Crystal  Case  Functional  Remark  Result
interstitial O near the interface of amorphous ZrO2 on amorphous Al2O3  4.9 Å into the amorphous Al2O3 from interface 1, bonded to 2 Al + 1 O at charge +2, bonded to 4 Al at charge -2  HSE  one site in one model; the glass itself may hold the carrier; not converged with the cell's size; this method missed its lab check  transition level above valence band of amorphous ZrO2 (+2/+1) 0.21 eV; transition level below conduction band of amorphous ZrO2 (+2/+1) 4.85 eV; transition level above valence band of amorphous Al2O3 (+2/+1) 0.09 eV; transition level below conduction band of amorphous Al2O3 (+2/+1) 5.35 eV
an O vacancy near the interface of amorphous ZrO2 on amorphous SiO2  0.3 Å into the amorphous ZrO2 from interface 1  TASK  one site in one model; a metastable level in HSE06; the same calculation in HSE06 missed its lab check  transition level above valence band of amorphous ZrO2 (+1/0) 2.06 eV